## a-InGaZnO (In:Ga:Zn = 2:1:2), O atom (bonded to 2 In and 1 Zn; 3.15 Å from the defect) at interstitial H (charge -1; as a hydroxyl; nearest metals Zn at 2.5 Å, In at 2.7 Å, In at 2.8 Å, In at 3.0 Å and Zn at 3.1 Å)
LAK on r2SCAN geometries results
remark: such values missed their lab check; a learned potential made the glass; metals trap two of the electrons, and in HSE06 such forms are almost never as stable as charge +1; includes a lasting rearrangement of the glass
nuclear quadrupole coupling constant C_Q of ¹⁷O: 3.91 MHz

## aqueous deprotonation reaction [Ce(C2H6O7P2)(H2O)6]⁺ → [Ce(C2H5O7P2)(H2O)6] + H⁺, ligand, in any protonation state: 1-hydroxyethane-1,1-diphosphonate
ωB97M-V/SMD//B3LYP-D4 with 12 explicit outer waters results
remark: this method missed its lab check; the method's mean absolute error on like measurements is 1.6 log units
pKa (25 °C): 7.3
ΔrG⦵(25 °C): 41.9 kJ/mol

## Au interstitial in a-InGaZnO4, q = +1 e, averaged over the simulation cells
HSE06 on r2SCAN geometries results
remark: not checked against measurements; a learned potential made the glass
migration energy barrier to a distance of 10 Å, referenced to the lowest site: 2.47 eV

## gallium zinc oxide (amorphous, 1 Ga per 5 Zn), O atom (bonded to 4 Zn; 2.75 Å from the defect) at an O vacancy holding one H (charge -1; as H on metal; the missing O was bonded to 4 Zn; nearest metals Zn at 1.9 Å, Zn at 2.0 Å, Zn at 2.1 Å, Zn at 2.2 Å and Zn at 3.4 Å)
HSE06 on r2SCAN geometries results
remark: such values missed their lab check; a learned potential made the glass; it may ionize in a larger cell; metals trap two of the electrons, and in HSE06 such forms are almost never as stable as charge +1
nuclear quadrupole coupling constant C_Q of ¹⁷O: 1.72 MHz

## InGaZnO4 (R3m) with P on 11.1% of the In sites (1.4×10²¹ cm⁻³), crystal with Ga and Zn in separate layers, periodic array of neutral dopants, at the undoped r2SCAN lattice, site symmetry m, no spin-orbit coupling
HSE06 on r2SCAN geometries results
remark: not checked against measurements; another form is close in energy, and other methods may prefer it
computed mean P s-like gap-state energy above the VB edge: 1.53 eV
computed onset of the P s impurity band in the band gap, measured from the valence band top: 1.51 eV
computed upper band edge of the P s-derived gap state, measured from the VBM: 1.57 eV
P s gap-state filling: 100 %
P share of the in-gap P s level: 36 %

## fluorinated m-HfO2(-111) slab with 18.3 F atoms per nm² of surface, C atom (bonded to 2 O and C) of intact adsorbed EtCOOH, adsorbate coverage of 0.76 per nm²
r2SCAN+rVV10 results
remark: the surface is metastable, as it has a lower form; a bond of the surface opens
length of the shortest carbon–oxygen bond: 1.25 Å
largest bonded C–O distance: 1.30 Å
bond length d(C-C): 1.49 Å
Δz above the uppermost heavy atom of the adsorbate-free surface: 1.1 Å

## hexagonal Ru [P63/mmc], decohesion at a (0001) layer of lead atoms substituting for ruthenium, 3.95 Pb atoms/nm² (1 per 4 primitive surface cells), charge-neutral supercell, cleaved between atomic layers 2.13 Å apart
PBEsol on rescaled r2SCAN geometries results
remark: not checked against measurements; may be of another magnetic state
change in rigid work of separation per Pb atom relative to the pure crystal: -2.47 eV
peak cohesive stress in unrelaxed cleavage, approximated by the stress at r2SCAN's peak-stress opening: 32.7 GPa
relative change in cohesive strength vs. the pure crystal (estimated at the r2SCAN peak-stress separation): -22.2 %

## amorphous In-Ga-Zn oxide (In:Ga:Zn = 3:2:1), O atom (bonded to 3 In; 1.79 Å from the defect) at an O vacancy (charge +2; the missing O was bonded to 4 In; nearest metals In at 2.2 Å, In at 2.4 Å, In at 2.5 Å, In at 2.5 Å and In at 3.0 Å)
LAK on r2SCAN geometries results
remark: such values missed their lab check; a learned potential made the glass
nuclear quadrupole coupling constant C_Q of ¹⁷O: 3.98 MHz

## H-MoTe2 monolayer on polar monolayer Ga2Te3 with the α-In2Se3 structure, 2×2 on √3×√3 cells, rotated by 30°, the polar layer strained to fit, as the polar layer's dipole switches from away from H-MoTe2 to toward it
rev-vdW-DF2 with spin-orbit coupling results
remark: not checked against measurements; rough, as the gap is nearly or fully closed
change in the valence band offset (H-MoTe2's edge minus the polar layer's): -0.524 eV
change in the conduction band offset (H-MoTe2's edge minus the polar layer's): -0.553 eV
change in the mean electrostatic potential at H-MoTe2's atoms relative to the polar layer's: 0.529 V

## gaseous Mo(SiBrCl2)Br3
ωB97X-D3(BJ) results
permanent dipole moment: 2.08 D

## chlorine substituting for oxygen in amorphous indium zinc oxide with In:Zn = 1:5, mean value over the sites
DD-PBE0 results
remark: a learned potential made the glass; not checked against measurements; the sites that gave a value needn't be typical; some of the neutral vacancies are shallow in r2SCAN, and may ionise in a larger cell
Fermi level, counted upwards from the conduction band minimum, at which the ion takes two electrons and parts into a neutral O vacancy and a distant ion (charge +1): 0.56 eV

## gas-phase dissociation Ti(NHMe)(NMe2)3 → Ti(NMe2)3 + NHMe
ωB97M-V//ωB97X-D3(BJ) results
remark: not checked against measurements
BDE(0 K): 3.46 eV

## clean rhodium (111) surface, ordered monolayer of the carboxylic acid C8H8O2 (R-COOH → RCOO* + ½ H2, R = benzyl), grafting density 4.6 molecules/nm², 2 per simulation cell
rev-vdW-DF2 results
remark: this kind of calculation missed its lab check; such changes were mostly too negative
overlayer-induced change in work function ΔW: -1.49 eV

## Bi/Mo(110), single adatom at a close-packed step
transition-state theory on RPBE with r2SCAN+rVV10's prefactor results
remark: the same calculation in r2SCAN+rVV10 missed its lab check on barriers
hop-over (roll-over) step-descent rate per path at 25 °C: 2.1 s⁻¹
hop-over (roll-over) step-descent rate per path at 100 °C: 500 s⁻¹
hop-over (roll-over) step-descent rate per path at 250 °C: 250000 s⁻¹
hop-over (roll-over) step-descent rate per path at 400 °C: 7.7e+06 s⁻¹

## yttrium substituted on the hafnium site at the 180° domain wall on (010) in ferroelectric Pca2_1 Hf0.5Zr0.5O2, tetragonal pattern kept, polar layers in register, cations ordered in planes alternating along c, -1% biaxial strain across the polar axis, charge -1, defect at (0, 0, 0) of the non-polar parent cell, one defect per 53 Å² of wall, wall moving with O staying in its cation tetrahedron
r2SCAN on r2SCAN+rVV10 geometries results
remark: not checked against measurements
clean-wall barrier for an equal wall area: 0.116 eV

## ordered Hf0.5Zr0.5O2 [Pc], pair made of Zr-site Y and Hf-site Ga, atomically ordered alloy, global-minimum geometry for each charge state q
DD-r2SCAN results
remark: the pair may not be bound; not checked against measurements
minimum eigenvalue of the elastic dipole tensor P(q = -2), electron chemical potential at the VBM (positive for a defect that expands the host): 4.6 eV
intermediate principal double-force moment of the defect (elastic dipole, positive = expansive), charge -2, Fermi level at the top of the valence band: 7.2 eV
largest principal elastic dipole component, q = -2, Fermi level referenced to and set at the VBM (positive sign for lattice dilation): 16.3 eV